Relaxed structures from a DFT study of interstitial O near the interface of Al2O3 on Ga-terminated GaAs(001)

They can include metastable forms and reference structures, such as a clean host or a free molecule. Learned potentials proposed many of the starting structures, and made any amorphous part.

A periodic cell (Al56As48Ga56H2O96), relaxed in HSE06:
258
Lattice="11.3358 0 0 0 11.3358 0 -0.0466 0.1965 31.2178" pbc="T T T"
O 1.693 4.079 0.146
Ga 8.401 8.759 0.081
Ga 8.082 2.843 0.177
Ga 2.566 8.8 0.203
Ga 0.184 5.259 0.272
Ga 5.767 5.537 0.32
Ga 0.084 11.213 0.295
Ga 5.224 0.469 0.481
Ga 2.812 2.871 1.011
As 9.778 4.143 1.538
As 1.294 7.128 1.526
As 6.992 7.287 1.549
As 4.078 10.037 1.703
As 9.835 9.981 1.674
As 6.934 1.51 1.82
As 1.273 1.311 1.931
As 4.33 4.434 1.936
Ga 8.457 5.785 2.927
Ga 11.24 8.5 3.046
Ga 8.428 0.038 3.127
Ga 11.177 2.872 3.133
Ga 2.722 5.859 3.107
Ga 5.576 8.616 3.053
Ga 5.666 2.962 3.322
Ga 2.765 11.338 3.29
As 1.327 4.332 4.479
As 9.836 7.114 4.481
As 4.169 7.224 4.525
As 6.987 9.986 4.529
As 4.184 1.498 4.615
As 9.795 1.478 4.569
As 7.12 4.428 4.551
As 1.295 9.9 4.565
Ga 11.248 0.048 5.945
Ga 11.264 5.731 5.931
Ga 5.601 5.784 5.923
Ga 8.422 8.547 5.917
Ga 5.611 0.079 5.995
Ga 2.731 2.934 5.962
Ga 8.439 2.941 5.984
Ga 2.752 8.572 5.995
As 4.187 4.354 7.341
As 9.836 9.972 7.35
As 1.325 1.481 7.362
As 7.019 1.52 7.387
As 9.863 4.334 7.385
As 1.332 7.148 7.379
As 7.004 7.169 7.375
As 4.174 10.001 7.388
Ga 2.755 0.079 8.799
Ga 8.449 0.079 8.766
Ga 5.582 2.934 8.788
Ga 11.255 2.898 8.792
Ga 8.423 5.74 8.789
Ga 2.78 5.758 8.778
Ga 5.594 8.592 8.8
Ga 11.262 8.586 8.796
As 4.181 1.498 10.196
As 9.846 1.475 10.217
As 1.357 4.327 10.155
As 7.006 4.332 10.223
As 4.168 7.188 10.216
As 9.829 7.173 10.195
As 1.349 9.997 10.235
As 7.034 10.017 10.179
Ga 5.629 0.085 11.6
Ga 2.741 2.913 11.58
Ga 8.398 2.864 11.635
Ga 5.603 5.791 11.627
Ga 11.292 5.76 11.555
Ga 8.424 8.602 11.618
Ga 11.28 0.092 11.661
Ga 2.765 8.588 11.689
As 9.89 4.312 12.927
As 4.14 4.346 12.955
As 4.249 10.033 13.046
As 1.37 1.533 13.059
As 6.985 1.458 13.106
As 1.32 7.123 13.056
As 6.977 7.255 13.054
As 9.869 9.973 13.054
Ga 8.485 5.763 14.247
Ga 2.882 0.164 14.44
Ga 5.482 2.95 14.405
Ga 11.272 2.987 14.445
Ga 2.774 5.702 14.452
Ga 11.3 8.588 14.504
Ga 8.429 11.315 14.496
Ga 5.538 8.612 14.604
As 6.986 4.447 15.578
As 9.867 1.493 15.798
As 9.83 7.048 15.828
As 1.577 9.969 15.779
As 3.994 7.196 15.903
As 4.116 1.65 15.99
As 1.355 4.319 15.959
As 7.083 9.959 16.083
Ga 8.222 2.9 16.892
Ga 0.225 0.202 16.974
Ga 5.62 5.83 17.052
Ga 5.821 0.409 17.224
Ga 0.163 5.989 17.327
Ga 8.204 8.033 17.348
Ga 2.382 2.729 17.605
Ga 2.641 8.594 17.69
O 6.996 1.791 17.885
O 0.898 7.695 17.901
H 5.036 4.754 18.046
O 6.664 7.171 17.953
O 1.295 1.244 18.179
O 11.171 10.424 18.429
O 8.712 3.702 18.453
O 4.316 8.405 18.632
O 4.799 11.238 18.685
Al 11.104 8.72 18.81
O 11.26 5.087 18.92
O 9.426 8.033 18.857
O 2.835 3.892 18.994
O 2.326 9.994 19.205
Al 7.551 2.446 19.498
Al 5.82 7.629 19.545
Al 1.125 11.302 19.551
Al 10.036 3.88 19.676
Al 4.03 9.761 19.775
Al 5.219 0.794 20.103
O 6.397 3.792 20.081
Al 4.393 4.057 20.075
Al 1.389 4.758 20.123
O 4.926 6.07 20.218
O 6.928 0.766 20.31
O 9.143 2.31 20.297
O 0.348 3.175 20.34
O 1.887 6.605 20.274
O 7.356 6.914 20.394
O 6.084 9.319 20.425
Al 8.888 7.705 20.578
O -0.013 8.611 20.582
O 4.361 2.237 20.68
Al 7.252 5.204 20.81
O 10.908 11.294 20.776
O 9.059 4.912 20.86
O 1.865 0.897 20.992
Al 3.47 6.705 21.031
O 3.846 8.454 21.143
O 8.746 9.38 21.121
Al 7.339 10.517 21.202
O 4.285 11.023 21.171
O 3.089 4.661 21.263
Al 9.747 1.139 21.352
Al 0.578 7.079 21.399
O 0.325 5.295 21.644
Al 10.416 9.814 21.591
Al 0.905 2.217 21.662
Al 3.396 1.193 21.81
O 9.915 7.135 22.024
O 8.568 0.266 22.218
Al 5.024 9.29 22.229
Al 10.012 5.263 22.389
O 6.784 5.224 22.527
O 10.774 1.864 22.614
O 2.174 2.749 22.807
O 6.466 10.347 22.825
O 3.552 6.563 22.898
Al 2.999 4.489 23.02
O 1.063 7.698 23
O 6.046 7.893 23.005
O 6.687 2.132 23.27
O 9.033 3.873 23.315
Al 5.406 6.209 23.299
O 10.763 9.708 23.323
O 3.999 0.858 23.443
Al 7.244 3.818 23.525
O 4.656 4.388 23.584
O 3.725 9.413 23.582
Al 7.673 0.388 23.753
Al 10.658 7.623 23.798
Al 2.655 7.926 23.785
Al 9.859 2.482 24.003
O 10.674 5.827 24.014
Al 7.139 8.894 24.05
O 1.509 0.681 24.26
Al 5.343 1.624 24.269
Al 3.089 10.897 24.442
O 8.248 10.216 24.527
Al 0.399 10.667 24.481
Al 1.564 2.569 24.6
O 2.088 4.43 24.569
O 8.818 7.841 24.594
O 8.772 1.428 24.843
O 11.194 3.1 24.936
O 5.31 6.307 25.048
O 1.776 9.679 25.012
O 6.442 0.52 25.207
O 6.82 4.227 25.177
Al 5.02 4.476 25.363
Al 10.929 4.815 25.399
Al 9.49 9.407 25.431
O 4.676 2.662 25.494
O 2.34 7.175 25.458
O 11.019 8.165 25.539
O 6.12 8.981 25.586
O 10.617 10.774 25.823
O 4.005 11.408 25.912
Al 2.321 5.455 26.025
Al 1.326 8.439 26.215
O 9.438 5.153 26.293
Al 5.888 7.352 26.31
Al 5.655 10.539 26.348
Al 7.793 1.206 26.427
O 2.027 2.269 26.363
Al 9.068 7.101 26.404
Al 3.711 1.738 26.586
Al 7.632 4.633 26.727
O 3.843 4.87 26.657
O 0.697 5.222 26.741
O 7.421 6.572 26.707
O 7.93 2.837 27.05
O 8.857 8.93 27.01
O 6.611 0.223 27.613
O 4.644 7.251 27.561
Al 10.469 11.032 27.567
Al 0.838 2.215 27.736
O 2.057 8.993 27.742
O 9.02 0.664 27.779
O 4.829 9.841 27.818
O 10.699 3.122 27.946
O 6.258 4.762 27.935
O 10.102 6.974 27.883
O 0.659 0.483 28.011
Al 10.468 5.237 28.109
O 4.324 1.683 28.21
Al 4.647 5.567 28.313
Al 9.019 2.788 28.431
Al 3.748 8.542 28.36
O 10.908 9.662 28.564
O 8.795 4.609 28.745
Al 9.485 8.513 28.664
Al 4.852 11.327 28.721
Al 1.375 10.302 28.903
O 1.841 2.753 29.09
O 3.163 5.261 29.116
Al 7.669 0.223 29.188
Al 7.264 5.475 29.338
O 3.018 11.246 29.261
Al 3.119 1.652 29.519
Al 1.791 4.481 29.621
O 0.197 5.274 29.582
O 8.044 7.258 29.557
O 8.348 9.977 29.715
O 8.278 1.938 29.845
O 5.617 6.191 29.794
O 3.467 8.445 30.03
O 5.974 11.515 30.075
O 9.29 7.577 30.313
H 10.763 0.965 30.395
O 1.161 10.122 30.701
O 7.124 4.557 30.906
O 3.85 1.954 31.07

A periodic cell (Al56As48Ga56H2O96, charge -2), relaxed in HSE06:
258
Lattice="11.3358 0 0 0 11.3358 0 -0.0466 0.1965 31.2178" pbc="T T T"
Ga 8.081 2.858 0.178
Ga 2.555 8.816 0.221
Ga 11.28 11.1 0.291
Ga 5.577 5.337 0.383
Ga 5.269 0.488 0.466
Ga 2.84 2.953 0.869
As 9.792 4.326 1.374
As 1.247 7.154 1.489
As 6.863 7.164 1.522
As 9.649 9.829 1.559
As 4.07 10.091 1.69
As 1.234 1.389 1.754
As 6.967 1.508 1.841
As 4.285 4.33 2.118
Ga 8.404 5.754 2.882
Ga 11.181 2.98 2.967
Ga 5.567 8.644 3.005
Ga 11.191 8.592 2.96
Ga 2.654 5.86 3.065
Ga 8.512 11.338 3.061
Ga 2.698 0.097 3.193
Ga 5.702 2.898 3.395
As 9.812 7.137 4.421
As 9.813 1.558 4.474
As 1.281 4.354 4.465
As 4.134 7.249 4.476
As 1.274 9.959 4.509
As 6.992 10.008 4.493
As 4.148 1.476 4.628
As 7.122 4.433 4.577
Ga 11.234 0.112 5.871
Ga 2.707 2.956 5.928
Ga 5.571 5.812 5.881
Ga 11.212 5.762 5.887
Ga 2.73 8.618 5.931
Ga 8.41 8.554 5.865
Ga 5.594 0.054 5.97
Ga 8.462 2.947 5.958
As 4.168 4.376 7.319
As 1.313 7.177 7.333
As 9.827 10.007 7.298
As 1.31 1.502 7.351
As 7.011 1.525 7.353
As 9.856 4.351 7.387
As 6.989 7.185 7.353
As 4.157 9.998 7.385
Ga 8.438 0.088 8.732
Ga 5.576 2.947 8.747
Ga 2.758 5.785 8.739
Ga 11.248 8.617 8.746
Ga 2.743 0.095 8.773
Ga 11.249 2.916 8.781
Ga 8.404 5.755 8.765
Ga 5.585 8.594 8.785
As 1.354 4.348 10.147
As 4.178 1.513 10.178
As 9.835 1.483 10.206
As 6.995 4.339 10.212
As 4.155 7.194 10.209
As 9.822 7.194 10.17
As 1.337 10.008 10.22
As 7.029 10.027 10.168
Ga 11.28 5.778 11.537
Ga 5.623 0.099 11.582
Ga 11.271 0.101 11.647
Ga 2.739 2.927 11.564
Ga 8.39 2.873 11.623
Ga 5.591 5.794 11.614
Ga 8.42 8.612 11.602
Ga 2.754 8.599 11.673
As 9.888 4.32 12.923
As 4.136 4.35 12.959
As 6.976 7.258 13.045
As 4.244 10.045 13.037
As 1.368 1.541 13.052
As 6.981 1.464 13.105
As 1.312 7.131 13.054
As 9.866 9.977 13.054
Ga 8.482 5.767 14.247
Ga 2.878 0.17 14.439
Ga 5.481 2.954 14.409
Ga 11.275 2.993 14.444
Ga 2.77 5.71 14.451
Ga 11.295 8.591 14.508
Ga 8.427 11.319 14.497
Ga 5.537 8.619 14.589
As 6.987 4.45 15.586
As 9.871 1.493 15.805
As 9.829 7.043 15.842
As 1.577 9.969 15.787
As 3.992 7.211 15.895
As 4.114 1.651 15.999
As 1.361 4.317 15.972
As 7.083 9.955 16.085
Ga 8.224 2.9 16.902
Ga 0.228 0.196 16.991
Ga 5.61 5.84 17.047
Ga 5.821 0.404 17.23
Ga 0.165 5.975 17.35
Ga 8.198 8.023 17.366
Ga 2.385 2.726 17.637
Ga 2.636 8.595 17.715
O 7.003 1.781 17.887
O 0.899 7.683 17.919
H 5.011 4.778 18.035
O 6.656 7.166 17.967
O 1.295 1.233 18.202
O 11.18 10.402 18.435
O 8.717 3.691 18.465
O 4.306 8.382 18.64
O 4.797 11.236 18.686
Al 11.104 8.701 18.836
O 11.265 5.064 18.938
O 9.426 8.008 18.872
O 2.839 3.88 19.031
O 2.335 9.981 19.228
Al 7.547 2.423 19.511
Al 5.805 7.603 19.57
Al 1.123 11.286 19.578
Al 10.039 3.857 19.695
Al 4.052 9.735 19.799
Al 5.21 0.782 20.114
O 6.392 3.766 20.093
Al 4.37 4.044 20.146
Al 1.385 4.746 20.173
O 6.92 0.749 20.313
O 9.145 2.281 20.297
O 4.902 6.027 20.253
O 1.876 6.598 20.312
O 0.346 3.156 20.372
O 7.343 6.881 20.405
O 6.093 9.302 20.395
Al 8.876 7.676 20.594
O -0.006 8.598 20.603
O 4.352 2.22 20.709
Al 7.249 5.172 20.831
O 10.9 11.266 20.772
O 9.055 4.888 20.867
O 1.853 0.888 21.019
Al 3.453 6.678 21.087
O 8.741 9.352 21.123
O 3.888 8.416 21.154
Al 7.327 10.486 21.208
O 4.278 11.003 21.165
O 3.05 4.646 21.322
Al 9.746 1.112 21.361
Al 0.563 7.063 21.443
Al 10.407 9.793 21.607
Al 0.903 2.211 21.711
O 0.311 5.274 21.664
Al 3.391 1.158 21.829
O 9.912 7.111 22.023
O 8.564 0.23 22.217
Al 5.021 9.232 22.296
Al 9.997 5.236 22.407
O 6.794 5.188 22.544
O 10.765 1.821 22.627
O 6.463 10.304 22.826
O 2.154 2.753 22.861
O 3.526 6.548 22.947
O 6.062 7.846 23.026
Al 2.958 4.516 23.117
O 1.054 7.654 23.05
O 6.688 2.083 23.26
O 9.035 3.823 23.305
Al 5.4 6.166 23.328
O 10.781 9.694 23.323
O 4.004 0.79 23.436
Al 7.25 3.769 23.537
O 4.652 4.373 23.563
O 3.724 9.352 23.621
Al 7.682 0.343 23.768
Al 10.649 7.595 23.841
Al 2.623 7.872 23.911
Al 9.855 2.439 24.021
O 10.646 5.798 24.019
Al 7.172 8.832 24.09
O 1.532 0.641 24.279
Al 5.351 1.547 24.257
O 8.264 10.18 24.536
Al 0.418 10.633 24.491
Al 3.089 10.856 24.465
O 8.836 7.828 24.59
Al 1.577 2.595 24.656
O 2.08 4.432 24.689
O 8.762 1.392 24.853
O 11.183 3.06 24.944
O 1.781 9.616 25.026
O 5.278 6.268 25.065
O 6.442 0.461 25.204
O 6.826 4.178 25.176
Al 5.037 4.415 25.34
O 4.665 2.599 25.435
Al 10.916 4.78 25.398
Al 9.507 9.388 25.471
O 2.314 7.117 25.59
O 11.029 8.152 25.561
O 6.126 8.937 25.601
O 10.63 10.775 25.818
O 4.006 11.375 25.921
O 9.415 5.101 26.29
Al 5.89 7.3 26.33
Al 1.319 8.421 26.292
O 2.027 2.246 26.39
Al 2.304 5.423 26.41
Al 5.65 10.489 26.373
Al 7.778 1.15 26.45
Al 9.047 7.092 26.456
Al 3.718 1.722 26.58
O 3.906 4.7 26.639
O 7.42 6.526 26.611
Al 7.617 4.61 26.765
O 0.579 5.114 26.792
O 8.906 8.887 27.036
O 7.871 2.779 27.06
O 4.659 7.229 27.581
Al 10.509 11.06 27.562
O 6.619 11.496 27.61
O 9.014 0.606 27.785
Al 0.83 2.272 27.774
O 2.094 9.019 27.77
O 4.813 9.824 27.84
O 6.172 4.8 27.874
O 10.063 6.918 27.917
O 0.671 0.538 28.035
O 10.635 3.086 28.001
Al 10.374 5.154 28.08
O 4.358 1.689 28.192
Al 4.476 5.515 28.21
O 2.629 5.622 28.374
Al 3.752 8.509 28.39
Al 8.943 2.75 28.461
O 11.008 9.667 28.479
O 8.66 4.564 28.699
Al 9.646 8.494 28.734
Al 4.844 11.319 28.74
Al 1.411 10.347 28.914
O 1.893 2.888 29.048
Al 7.694 11.416 29.195
Al 7.03 5.435 29.345
O 3.017 11.308 29.258
Al 3.136 1.728 29.497
Al 1.722 4.695 29.541
O 7.531 7.095 29.527
O 0.048 5.285 29.601
O 8.371 9.789 29.631
O 8.254 1.873 29.87
O 5.091 5.715 29.869
O 3.498 8.464 30.065
O 6.001 11.441 30.074
H 10.684 0.857 30.353
O 9.929 7.793 30.48
O 1.171 10.139 30.694
Ga 8.077 8.263 30.814
O 6.993 4.482 30.901
O 3.933 1.973 31.025
Ga 10.853 6.298 31.108
O 2.19 4.555 31.158

A periodic cell (Al56As48Ga56H2O96, charge -1, net moment 1 μB), relaxed in HSE06:
258
Lattice="11.3358 0 0 0 11.3358 0 -0.0466 0.1965 31.2178" pbc="T T T"
Ga 8.099 2.863 0.162
Ga 2.569 8.824 0.206
Ga 0.062 11.209 0.238
Ga 5.256 0.492 0.444
Ga 5.591 5.352 0.365
Ga 2.867 2.986 0.843
As 9.793 4.331 1.364
As 1.263 7.138 1.458
As 6.89 7.2 1.516
As 4.071 10.098 1.68
As 1.271 1.43 1.778
As 6.946 1.53 1.816
As 9.917 10.062 1.789
As 4.306 4.352 2.111
Ga 8.412 5.753 2.874
Ga 11.179 3.009 2.967
Ga 11.293 8.491 3.044
Ga 5.558 8.652 2.996
Ga 8.401 0.082 3.142
Ga 2.663 5.858 3.061
Ga 2.721 0.099 3.199
Ga 5.7 2.912 3.398
As 9.806 7.122 4.434
As 9.828 1.576 4.483
As 1.29 4.362 4.465
As 4.14 7.252 4.468
As 1.301 9.974 4.531
As 6.972 9.99 4.513
As 4.157 1.487 4.631
As 7.127 4.445 4.571
Ga 11.235 0.114 5.892
Ga 2.712 2.962 5.938
Ga 5.575 5.818 5.885
Ga 11.224 5.758 5.905
Ga 8.422 8.559 5.887
Ga 5.591 0.067 5.99
Ga 8.461 2.964 5.97
Ga 2.754 8.614 5.951
As 4.174 4.382 7.317
As 1.322 7.181 7.335
As 9.833 10.011 7.307
As 1.317 1.507 7.351
As 7.018 1.533 7.355
As 9.864 4.354 7.392
As 6.994 7.187 7.353
As 4.165 10.003 7.395
Ga 8.442 0.095 8.743
Ga 2.766 5.788 8.748
Ga 2.746 0.098 8.785
Ga 11.255 2.917 8.792
Ga 5.58 2.953 8.755
Ga 8.409 5.759 8.775
Ga 5.595 8.597 8.796
Ga 11.257 8.618 8.758
As 1.361 4.351 10.146
As 4.183 1.517 10.177
As 9.841 1.486 10.208
As 7 4.342 10.212
As 4.162 7.197 10.209
As 9.829 7.196 10.17
As 1.342 10.011 10.224
As 7.035 10.031 10.169
Ga 11.287 5.78 11.542
Ga 5.627 0.101 11.587
Ga 2.745 2.929 11.569
Ga 8.396 2.875 11.628
Ga 5.597 5.797 11.62
Ga 8.427 8.614 11.607
Ga 11.276 0.103 11.655
Ga 2.761 8.601 11.681
As 9.894 4.322 12.921
As 4.142 4.352 12.957
As 6.981 7.261 13.044
As 4.248 10.047 13.036
As 1.374 1.544 13.051
As 6.986 1.466 13.103
As 1.318 7.132 13.054
As 9.871 9.978 13.053
Ga 8.488 5.768 14.246
Ga 2.882 0.172 14.441
Ga 5.485 2.955 14.411
Ga 11.279 2.995 14.446
Ga 2.776 5.711 14.454
Ga 11.3 8.592 14.511
Ga 8.432 11.32 14.497
Ga 5.541 8.62 14.592
As 6.991 4.453 15.581
As 9.874 1.496 15.801
As 9.834 7.045 15.838
As 1.58 9.971 15.784
As 3.995 7.214 15.893
As 4.118 1.654 15.996
As 1.364 4.319 15.97
As 7.088 9.957 16.082
Ga 8.226 2.902 16.899
Ga 0.229 0.199 16.989
Ga 5.614 5.842 17.045
Ga 5.825 0.406 17.226
Ga 0.169 5.979 17.349
Ga 8.203 8.023 17.363
Ga 2.387 2.726 17.635
Ga 2.636 8.598 17.716
O 7.004 1.783 17.883
O 0.9 7.687 17.915
H 5.016 4.777 18.027
O 6.658 7.17 17.96
O 1.297 1.235 18.198
O 11.181 10.405 18.432
O 8.718 3.692 18.461
O 4.308 8.383 18.638
O 4.801 11.235 18.681
Al 11.105 8.705 18.834
O 11.267 5.067 18.934
O 9.428 8.011 18.869
O 2.842 3.882 19.025
O 2.337 9.983 19.224
Al 7.551 2.426 19.507
Al 5.808 7.605 19.565
Al 1.124 11.288 19.575
Al 10.041 3.861 19.692
Al 4.053 9.737 19.794
Al 5.216 0.783 20.107
O 6.394 3.768 20.086
Al 4.372 4.044 20.141
Al 1.386 4.749 20.169
O 4.905 6.031 20.248
O 6.926 0.748 20.309
O 9.146 2.286 20.297
O 1.876 6.601 20.306
O 0.347 3.16 20.369
O 7.345 6.885 20.398
O 6.091 9.302 20.4
Al 8.88 7.676 20.59
O -0.007 8.6 20.602
O 4.356 2.22 20.703
Al 7.249 5.176 20.82
O 10.904 11.267 20.772
O 9.057 4.894 20.863
O 1.856 0.892 21.016
Al 3.455 6.681 21.076
O 8.741 9.352 21.12
O 3.883 8.42 21.151
Al 7.331 10.487 21.202
O 4.283 11.004 21.161
O 3.051 4.648 21.314
Al 9.75 1.115 21.356
Al 0.566 7.067 21.439
Al 10.406 9.796 21.606
Al 0.906 2.215 21.705
O 0.314 5.279 21.664
Al 3.396 1.156 21.818
O 9.911 7.116 22.026
O 8.571 0.228 22.214
Al 5.026 9.234 22.284
Al 9.999 5.241 22.402
O 6.793 5.19 22.534
O 10.77 1.822 22.625
O 6.47 10.306 22.826
O 2.15 2.763 22.86
O 3.528 6.549 22.939
O 1.055 7.658 23.049
O 6.064 7.849 23.022
Al 2.954 4.521 23.107
O 6.695 2.082 23.248
O 9.039 3.826 23.301
Al 5.402 6.168 23.318
O 10.776 9.693 23.327
O 4.003 0.794 23.43
Al 7.253 3.769 23.518
O 4.648 4.375 23.555
O 3.728 9.356 23.617
Al 7.684 0.345 23.759
Al 10.651 7.599 23.838
Al 2.631 7.874 23.895
Al 9.857 2.441 24.014
O 10.642 5.803 24.02
Al 7.172 8.84 24.081
Al 5.355 1.553 24.24
O 1.533 0.649 24.276
O 8.262 10.186 24.542
Al 0.418 10.642 24.482
Al 3.09 10.86 24.456
Al 1.573 2.599 24.645
O 8.838 7.835 24.599
O 2.071 4.442 24.683
O 8.764 1.393 24.849
O 11.18 3.059 24.949
O 1.781 9.625 25.02
O 5.28 6.266 25.058
O 6.44 0.467 25.198
O 6.828 4.176 25.158
Al 5.037 4.416 25.327
O 4.671 2.603 25.423
Al 10.919 4.781 25.393
Al 9.51 9.394 25.468
O 2.322 7.122 25.58
O 11.03 8.15 25.569
O 6.129 8.938 25.597
O 10.636 10.78 25.817
O 4.004 11.376 25.918
O 9.421 5.104 26.302
Al 5.894 7.299 26.319
Al 1.327 8.424 26.274
Al 7.777 1.154 26.435
O 2.031 2.255 26.382
Al 2.3 5.427 26.387
Al 5.648 10.49 26.356
Al 9.051 7.101 26.457
Al 3.722 1.728 26.562
O 3.899 4.699 26.627
O 7.426 6.525 26.601
Al 7.616 4.611 26.734
O 0.579 5.116 26.793
O 8.92 8.903 27.048
O 7.877 2.781 27.051
O 4.669 7.227 27.578
Al 10.513 11.073 27.553
O 6.617 11.5 27.606
O 9.012 0.607 27.791
Al 0.837 2.289 27.759
O 6.167 4.782 27.847
O 2.096 9.025 27.762
O 4.817 9.825 27.833
O 10.057 6.925 27.933
O 0.674 0.553 28.034
O 10.639 3.091 28.005
Al 10.37 5.155 28.073
O 4.369 1.703 28.175
Al 4.471 5.512 28.189
Al 8.947 2.748 28.45
O 2.627 5.638 28.364
Al 3.757 8.508 28.375
O 11.015 9.693 28.497
O 8.662 4.555 28.716
Al 9.674 8.514 28.727
Al 4.855 11.331 28.713
Al 1.43 10.362 28.887
O 1.896 2.903 29.045
O 3.027 11.323 29.244
Al 7.69 11.424 29.184
Al 7.018 5.384 29.319
Al 3.148 1.745 29.471
Al 1.721 4.714 29.528
O 7.464 7.059 29.47
O 0.044 5.3 29.599
O 8.358 9.795 29.663
O 8.263 1.874 29.87
O 5.076 5.666 29.857
O 3.506 8.464 30.055
O 5.997 11.45 30.064
H 10.663 0.897 30.342
O 9.878 7.811 30.501
Ga 7.993 8.218 30.72
O 1.192 10.165 30.681
O 6.998 4.481 30.904
O 3.932 1.986 31.01
Ga 10.826 6.305 31.091
O 2.182 4.58 31.153
